formula  symmetry  case  functional  remark  result
H-covered Ge(001)-2×1  -  band of the Ge-H stretch of GeH bonded to two Ge (one mode per cell) at the reacting site after the step H* + H* → H2(g) (with both atoms from the first of two neighbouring top atoms that aren't dimerised (GeH-H and GeH-H); each site atom also has an outer H), 2.6 nm² cell  PBEsol  the product may have lower forms  ν̃_harm 1994 cm⁻¹
InGaZnO4  No. 10  N at the O position, Ga and Zn ordered in rows, charge -1, Cs symmetry, local vibrational mode: the highest of 2  r2SCAN  its lab check passed, but had no case like this  ν_harm 762 cm⁻¹; ν̃_harm (¹⁴N → ¹⁵N at the defect's N) 742 cm⁻¹
monoclinic HfO2  No. 14  C at the O position, charge +4, at a 3-fold site of O, C1 symmetry, local vibrational mode: the highest of 3, mainly a stretch of O-C  PBEsol at r2SCAN's lattice  its lab check passed, but had no case like this  ν_harm 1291 cm⁻¹
alpha-GaN  -  B-F pair (B_Ga–F_N), charge +2, Cs symmetry, local vibrational mode: the 3rd highest of 9, mostly of atoms other than the defect's B and F  RPBE at r2SCAN's lattice  -  ν_harm 812 cm⁻¹
α-quartz SiO2  -  C-H pair (C_Si–H_i), charge -1, C1 symmetry, local vibrational mode: the 3rd highest of 6, a bend or wag of H across its bond to C  r2SCAN  -  ν_harm 1443 cm⁻¹; harmonic vibrational wavenumber after ¹²C → ¹³C isotopic substitution of the defect's C 1440 cm⁻¹; harmonic vibrational frequency with ¹⁸O substituted for ¹⁶O at an O site 1.40 Å from the defect C atom 1440 cm⁻¹
gaseous InOBr⁺  -  doublet, rearranged, cation of: bromooxoindium  ωB97X-D3(BJ)  -  harmonic vibrational frequency of mode 2 of 4 (ascending order) 43 cm⁻¹; harmonic vibrational frequency of mode 3 of 4 (ascending order) 101 cm⁻¹; harmonic vibrational frequency of mode 4 of 4 (ascending order) 866 cm⁻¹
AlN(10-10) with all Al on-top sites singly occupied by NH2 and all N on-top sites by H  -  band of the symmetric N-H stretch of weakly hydrogen-bonded NH2 bonded to Al (6 modes per cell) at the reacting site before the step N-H* + MoO2Cl2 → N-MoO2Cl* + HCl, 0.9 nm² cell  r2SCAN+rVV10  -  intensity-weighted harmonic frequency ΣI_iω_i/ΣI_i 3444 cm⁻¹; harmonic wavenumber ν̃ of the deuterated analogue (D instead of H) 2496 cm⁻¹
diamond cubic Si  No. 227  N-Zn pair (N_Si–Zn_Si), charge -1, C3v symmetry, local vibrational mode: the only one, 2-fold degenerate  RPBE at r2SCAN's lattice  -  vibrational wavenumber in the harmonic approximation using a cell with 64 sites and a single k point 599 cm⁻¹
β-Si3N4  No. 176  C in an interstitial position, charge +4, Cs symmetry, local vibrational mode: the highest of 2, mainly a stretch of N-C  RPBE at r2SCAN's lattice  -  ν_harm 1410 cm⁻¹
bare Ru(0001)  -  band of the in-plane vibration of H bonded to three Ru (the lower in wavenumber of 2 such; one mode per cell) at the reacting site after the step EtSH → SEt* + H* (EtSH dissociates at a bond to H), 1.0 nm² cell  rev-vdW-DF2  such values missed their lab check in r2SCAN+rVV10; the product may have lower forms  ν̃_harm 740 cm⁻¹
gaseous TiFCl2⁻  -  triplet, anion of: dichlorofluorotitanium  ωB97X-D3(BJ)  -  harmonic vibrational frequency of mode 1 of 6 (ascending order) 88 cm⁻¹; harmonic vibrational frequency of mode 2 of 6 (ascending order) 99 cm⁻¹; harmonic vibrational frequency of mode 3 of 6 (ascending order) 113 cm⁻¹; harmonic vibrational frequency of mode 4 of 6 (ascending order) 308 cm⁻¹; harmonic vibrational frequency of mode 5 of 6 (ascending order) 345 cm⁻¹; harmonic vibrational frequency of mode 6 of 6 (ascending order) 603 cm⁻¹
gaseous AsFBr2⁻  -  doublet, anion of: dibromofluoroarsine  ωB97X-D3(BJ)  -  harmonic vibrational frequency of mode 1 of 6 (ascending order) 33 cm⁻¹; harmonic vibrational frequency of mode 2 of 6 (ascending order) 80 cm⁻¹; harmonic vibrational frequency of mode 3 of 6 (ascending order) 155 cm⁻¹; harmonic vibrational frequency of mode 4 of 6 (ascending order) 156 cm⁻¹; harmonic vibrational frequency of mode 5 of 6 (ascending order) 239 cm⁻¹; harmonic vibrational frequency of mode 6 of 6 (ascending order) 660 cm⁻¹
corundum (Al2O3)  -  N-vacancy pair (N_O–V_O), charge -1, C1 symmetry, local vibrational mode: the only one  PBEsol at r2SCAN's lattice  its lab check passed, but had no case like this  ν_harm 915 cm⁻¹
gaseous InH(OH)⁻  -  singlet, anion of: hydrido(hydroxo)indium  ωB97X-D3(BJ)  -  harmonic vibrational frequency of mode 1 of 6 (ascending order) 437 cm⁻¹; harmonic vibrational frequency of mode 2 of 6 (ascending order) 454 cm⁻¹; harmonic vibrational frequency of mode 3 of 6 (ascending order) 472 cm⁻¹; harmonic vibrational frequency of mode 4 of 6 (ascending order) 726 cm⁻¹; harmonic vibrational frequency of mode 5 of 6 (ascending order) 1149 cm⁻¹; harmonic vibrational frequency of mode 6 of 6 (ascending order) 3885 cm⁻¹
gaseous Cr(OH)⁺  -  quintet, cation of: hydroxochromium  ωB97X-D3(BJ)  -  harmonic vibrational frequency of mode 1 of 3 (ascending order) 614 cm⁻¹; harmonic vibrational frequency of mode 2 of 3 (ascending order) 812 cm⁻¹; harmonic vibrational frequency of mode 3 of 3 (ascending order) 3866 cm⁻¹
gaseous SiClI2⁻  -  singlet, anion of: chlorodiiodosilyl radical  ωB97X-D3(BJ)  -  harmonic vibrational frequency of mode 1 of 6 (ascending order) 72 cm⁻¹; harmonic vibrational frequency of mode 2 of 6 (ascending order) 107 cm⁻¹; harmonic vibrational frequency of mode 3 of 6 (ascending order) 142 cm⁻¹; harmonic vibrational frequency of mode 4 of 6 (ascending order) 299 cm⁻¹; harmonic vibrational frequency of mode 5 of 6 (ascending order) 315 cm⁻¹; harmonic vibrational frequency of mode 6 of 6 (ascending order) 432 cm⁻¹